formula, space group, case, method, remark, result
net reaction WO₂Cl₂(g) + 5SiH₄(g) = WSi₂(s) + SiCl₂(g) + 2SiO(g) + 10H₂(g), -, -, CCSD(T) with measured sublimation enthalpies and rev-vdW-DF2's formation energy of the solid, -, reaction enthalpy at 298 K 1.37 eV
product complex of Ti(CH₃CH(CH₃)O)4 + SiH₄ → Ti(CH₃CH(CH₃)O)3(SiH₃) + CH₃CH(CH₃)OH (gas-phase silylation), -, singlet state, ωB97X-D3(BJ), -, Ti-O distance (bond that the reaction breaks) 2.24 Å; Ti-O Mayer bond order (bond that the reaction breaks) 0.34; H-Si distance (bond that the reaction breaks) 3.88 Å; H-Si Mayer bond order (bond that the reaction breaks) 0.00; Ti-Si distance (bond that the reaction forms) 2.57 Å; Ti-Si Mayer bond order (bond that the reaction forms) 0.88
"bare, unpassivated (1̄11) surface of the monoclinic polymorph of HfO₂", -, "surface Hf atom (bonded to 6 O, and to Cl of the adsorbate; 1.1 Å below the adsorbate-free surface's top heavy atom; one of 2 alike) beside intact adsorbed AlCl3, surface coverage 0.76 nm⁻²", r²SCAN on r²SCAN+rVV10 geometries, -, "Bader charge of Hf (ground state) 2.64 e; Bader charge of Hf (with the core hole, counting its charge) 2.77 e"
amorphous gallium-zinc oxide (1:2 Ga:Zn), -, "O atom (bonded to 2 Ga and 1 Zn; 3.74 Å from the defect) at interstitial H (charge -1; as a hydroxyl; nearest metals Zn at 2.5 Å, Ga at 2.5 Å, Zn at 2.6 Å, Ga at 2.7 Å and Zn at 2.8 Å)", LAK on r²SCAN geometries, "such values missed their lab check; a learned potential made the glass; it may ionize in a larger cell; metals trap two of the electrons, and in HSE06 such forms are almost never as stable as charge +1", quadrupole coupling C_Q of ¹⁷O 5.37 MHz
reaction Mo(CH2CHCH2)Cp(CO)2* → MoCp(CO)2* + CH2CHCH2* on Mo(110) precovered with 4.6 NH per nm², -, in-plane cell area 1.75 nm², harmonic transition-state theory on r²SCAN+rVV10//rev-vdW-DF2, "the same calculation in rev-vdW-DF2 missed its lab check on clean surfaces' barriers; the barrier may be too high, as the path starts above the reactants' lowest state; the saddle has no imaginary mode on a rigid slab; may be too fast, as any rise to the separated fragments isn't counted", "log10 of the forward rate constant in s⁻¹ (200 °C) 6.3; log10 of the forward rate constant in s⁻¹ (300 °C) 7.4; log10 of the forward rate constant in s⁻¹ (400 °C) 8.1; log10 of the reaction probability per collision from the gas (300 °C, if the layer doesn't block it) 0.0"
gaseous CF3CH2CF3, -, "name: 1,1,1,3,3,3-hexafluoropropane", G0W0@ωB97X-D3(BJ)//ωB97X-D3(BJ), -, "binding energy of occupied level 7 (counted from the highest, with levels of like energy grouped) 16.9 eV; binding energy of occupied level 8 (counted from the highest, with levels of like energy grouped) 17.3 eV; binding energy of occupied level 9 (counted from the highest, with levels of like energy grouped) 17.7 eV; binding energy of occupied level 10 (counted from the highest, with levels of like energy grouped) 18.8 eV"
"C2H6 adsorbed on bare TiN(111), ending in Ti", -, "coverage 1.08 per nm², intact", RPBE, "the same calculation in r2SCAN+rVV10 missed its lab check; the slab's magnetism is unchecked; at best metastable, as a reacted form is lower in r2SCAN+rVV10", adsorption energy (negative if bound) -0.01 eV
a single Al adatom on monolayer h-BN under 3% of biaxial tension, -, -, HSE06//r²SCAN+rVV10, the same calculation in r2SCAN+rVV10 missed its lab check on barriers, hopping diffusion barrier in the easiest direction 0.029 eV
hexagonal La2O3, P-3m1, "Co on La's site, charge +2, spin 3, about Cs symmetry, nucleus: O with 1 Co at 1.84 Å and 3 La at 2.40 Å, 1.84 Å from the atom with the most spin", PBEsol on HSE06 geometries, "a lower, rearranged state exists; not a gapped ground state in this method", isotropic ¹⁷O hyperfine coupling a -9.23 MHz; axial ¹⁷O hyperfine coupling b (A∥ = a + 2b) -3.20 MHz; quadrupole coupling eQVzz/h of ¹⁷O -2.91 MHz; net spin on the atom (in its Voronoi cell) 0.348 electrons
third transition state in the aqueous cleavage of the Ge-O bond of GeF3-OSi(OH)3 (a cluster model of a silicate of Ge) by HF, -, "3 further explicit waters, etchant at 1 mol/L, associative path; at this point: H transfer", B3LYP-D4/C-PCM, -, Ge-O distance (bond to the leaving group) 1.945 Å; magnitude of the imaginary frequency 280 cm-1
"p(2×2)-O/Ir(111) (0.25 ML, fcc hollow)", -, "surface Ir atom (bonded to 9 Ir, and to Si of the adsorbate; 1.2 Å below the adsorbate-free surface's top heavy atom) beside reacted SiH3(NEt2) (split into C4H11NSi (on Ir and O), OH (with O from the slab, with no bond to the surface) and H (on Ir)), surface coverage 0.98 nm⁻²", r²SCAN+rVV10, other products may be lower, shortest bond length Ir-Ir 2.66 Å; longest bond length Ir-Ir 2.75 Å; bond length Ir-Si (to the adsorbate) 2.32 Å
2H-phase MoTe₂ (P63/mmc) with 3.12% V-for-Mo substitution (dopant concentration 4.1×10²⁰ cm⁻³), -, "non-SOC calculation, bulk layered phase, ordered array of charge-neutral dopants, undoped lattice constants from r2SCAN+rVV10", LAK on r²SCAN+rVV10 geometries, not checked against measurements, energy of the conduction valley at K relative to the band edge (undoped host) 0.171 eV; change on doping in the energy of the conduction valley at K relative to the band edge -0.005 eV; depth of the valence valley at K below the valence band edge (undoped host) 0.025 eV; change on doping in the depth of the valence valley at K below the valence band edge -0.015 eV
initially bare MgO(100) with 2.8 × 10¹⁴ O cm⁻² replaced by S, -, surface area of 1.41 nm² per cell, HSE06//r²SCAN+rVV10, -, shift of the vacuum level from the unmodified surface (against the potential deep in the slab) 1.87 eV
bare Rh(111), -, "ordered monolayer of the carboxylic acid C12H25NO2 (R-COOH → RCOO* + ½ H2, R = 11-aminoundecyl), 4.6 molecules per nm², 2 per cell", optB88-vdW on rev-vdW-DF2 geometries, this kind of calculation missed its lab check; such changes were mostly too negative; noisy by about 0.05 eV, change in work function on coating -2.26 eV
tetragonal germanium(IV) oxide, -, point defect Kᵢ, DD-RSH-CAM + a hydrogenic model with r²SCAN's band mass, a lower state may be missing; the host's gap may be too wide; this method missed its lab check, transition level above valence band (+1/0) 5.17 eV; transition level below conduction band (+1/0) 0.02 eV
gallium mononitride, -, "V_N-S_N complex, charge +1, spin 1/2, about C1 symmetry, nucleus: Ga with 3 N at 1.95 to 1.96 Å and 1 Ga at 2.62 Å, 3.27 Å from the atom with the most spin", DD-PBE0 on HSE06 geometries, -, quadrupole coupling eQVzz/h of ⁶⁹Ga 31.2 MHz; net spin on the atom (in its Voronoi cell) 0.096 electrons
gaseous Hf(NEtMe)4, -, name: tetrakis(ethylmethylamido)hafnium (TEMAH), G0W0@ωB97X-D3(BJ)//ωB97X-D3(BJ), not checked against measurements, "binding energy of occupied level 13 (counted from the highest, with levels of like energy grouped) 14.9 eV; binding energy of occupied level 14 (counted from the highest, with levels of like energy grouped) 15.3 eV; binding energy of occupied level 15 (counted from the highest, with levels of like energy grouped) 15.7 eV; binding energy of occupied level 16 (counted from the highest, with levels of like energy grouped) 16.0 eV; binding energy of occupied level 17 (counted from the highest, with levels of like energy grouped) 18.9 eV; binding energy of occupied level 18 (counted from the highest, with levels of like energy grouped) 21.2 eV"
3C-SiC, F-43m, "Y on Si's site, neutral, 1 unpaired electron", r²SCAN + T-matrix and Boltzmann transport, this method missed its lab check; leaves out scattering by the defect's spin or reorientation; may not be converged in the phonon mesh, threshold defect concentration (lowering the lattice thermal conductivity at 300 K by 10%) 1.8e+18 cm⁻³; threshold defect concentration (lowering the lattice thermal conductivity at 300 K by 50%) 4.4e+19 cm⁻³
2H-molybdenum(IV) telluride, No. 194, point defect Crᵢ, r²SCAN+rVV10 with HSE06 band edges, a lower state may be missing; such peaks were too low in GaN, emission peak if radiative (hole capture at charge 0) 0.75 eV
gaseous LaCp2(SiH3), -, name: bis(cyclopentadienyl)(silyl)lanthanum, G0W0@ωB97X-D3(BJ)//ωB97X-D3(BJ), not checked against measurements, "binding energy of occupied level 7 (counted from the highest, with levels of like energy grouped) 13.3 eV; binding energy of occupied level 8 (counted from the highest, with levels of like energy grouped) 13.6 eV; binding energy of occupied level 9 (counted from the highest, with levels of like energy grouped) 15.9 eV; binding energy of occupied level 10 (counted from the highest, with levels of like energy grouped) 17.4 eV; binding energy of occupied level 11 (counted from the highest, with levels of like energy grouped) 17.9 eV; binding energy of occupied level 12 (counted from the highest, with levels of like energy grouped) 22.3 eV"
Ga vacancy near the interface between HfO₂ and GaN(0001), -, "interface 1: Ga-polar GaN(0001) against HfO₂, site 3.5 Å into GaN with 4 N neighbours", r²SCAN, one site in one model; a metastable level in HSE06; the defect moves or rebonds away from this site; includes a wider rearrangement of the stack; the same calculation in HSE06 missed its lab check, transition level above valence band of GaN (+2/-1) 1.02 eV
Pd_i in amorphous HfO₂, -, "+2 charge state, Fermi level at the middle of the gap, averaged over supercells using the most stable site in each", r²SCAN, not checked against measurements; a learned potential made the glass; the glass settled further in some cells, solution energy (against bulk Pd) 2.58 eV; solution energy (against a free Pd atom) -1.51 eV
"chlorinated α-Al₂O₃(0001), with 5.1 terminal Cl and 5.1 bridging OH per nm²", -, "reaction O-H* + GaMe3 → O-GaMe2* + CH4 (first ligand exchange), A = 1.37 nm² per surface cell", RPBE//r²SCAN+rVV10, not checked against measurements, adsorption energy before reaction (negative if bound) 0.67 eV
homogeneous gas reaction in which Pt(CH₂CHCH₂)₂ and BH₃ swap ligands to yield PtH(CH₂CHCH₂) and BH₂CH₂CHCH₂, -, -, PBE0-D3(BJ)//ωB97X-D3(BJ), not checked against measurements, reaction enthalpy at 298 K 83.5 kJ/mol
pristine (0001) facet of Ru, -, "ordered monolayer of the amine C18H39N (R-NH2 → RNH2*, R = octadecyl), packing density 3.97 molecules/nm², 1 per supercell", BEEF-vdW on rev-vdW-DF2 geometries, this kind of calculation missed its lab check; such changes were mostly too negative, change in work function on coating -2.69 eV
CpRu(CO)2(C2H5) + PH₃ gas-phase protolysis to Ru(C₂H₅)(PH₂)(CO)₂ + CpH, -, -, r²SCAN-D4//ωB97X-D3(BJ), the same calculation in ωB97M-V missed its lab check on activation energies; the saddle lies below the separated products, "activation enthalpy at 298 K (from separated reactants, singlet path) 109.4 kJ/mol"
amorphous indium gallium zinc oxide with an atomic ratio of In:Ga:Zn = 3:2:1, -, "Ga atom (neighbours O at 1.98, 2.01, 2.03, 2.07 and 2.32 Å; H at 1.59 Å; nearest metal In at 3.20 Å; 1.59 Å from the defect) at interstitial H (charge -1; as H on metal; nearest metals Ga at 1.6 Å, Ga at 2.9 Å, In at 3.0 Å, Zn at 3.5 Å and Ga at 3.5 Å)", r²SCAN ΔSCF, "not checked against measurements; a learned potential made the glass; usually not the lowest form at this charge; without the cell's charged background, about 0.2 eV higher per unit of positive charge", core-level Ga 2p binding-energy shift (relative to its element's mean in the defect-free film) -0.45 eV
KTaO₃ perovskite, -, "(110) film at -2% biaxial strain, space group Cmmm, pseudocubic axes a ≤ b", PBEsol on r²SCAN+rVV10 geometries, not checked against measurements, mean Born effective charge of O along a -3.28 e; mean Born effective charge of O along b -3.28 e; mean Born effective charge of O along c -3.33 e
(110) face of silicon with every top atom singly terminated by hydrogen and a subsequent HCl loading of 2.4 nm⁻², -, "recoil ejection of SiHCl2 from the surface, COM kick to SiHCl₂ along the outward normal, E_recoil = 6.352 eV, 1 Si-Si bond to slab, group's Si at depth 1.19 Å from topmost atom, A_cell = 1.25 nm², T = 0 K, one run", r²SCAN molecular dynamics, -, angle of its flight from the normal (as the SiHCl2(SiH2) comes clear) 33 degrees; kinetic energy of its lateral motion (as the SiHCl2(SiH2) comes clear) 0.05 eV; kinetic energy of its rotation and vibration (as the SiHCl2(SiH2) comes clear) 0.41 eV; kinetic energy of the slab (as the SiHCl2(SiH2) comes clear) 0.62 eV; largest displacement in the slab (as the SiHCl2(SiH2) comes clear) 0.95 Å
gas-phase dissociative ionization e⁻ + SiCl(OMe)3 → SiCl(OMe)2 + OCH3⁺ (rearranged) + 2 e⁻, -, -, CCSD(T)//ωB97X-D3(BJ), not checked against measurements, thermochemical threshold energy at 0 K 12.49 eV
amorphous indium gallium zinc oxide with an atomic ratio of In:Ga:Zn = 10:1:1, -, "O atom (bonded to 4 In at 2.12 to 2.30 Å), undefected host, quenched structure no. 6", LAK on r²SCAN geometries, such values missed their lab check; a learned potential made the glass, quadrupole coupling C_Q of ¹⁷O -1.49 MHz
[In(C₃H₇NO₂)(OH)(H₂O)₄]²⁺(aq), -, "octahedral, singlet, ligand bound by 1 carboxyl O, protonated at amine N; ligand, in any protonation state: L-alaninate", ωB97M-V/SMD//B3LYP-D4 with 12 explicit outer waters, a structure keeps a stray imaginary mode, total intrinsic atomic orbital charge on the outer waters 0.55 e